{"formula": "ZnSnS2", "sg": "R3m, no. 160", "case": "in the unit cell of SnZnSe2", "xc": "optB86b-vdW", "electron effective mass [electron masses]": 0.40}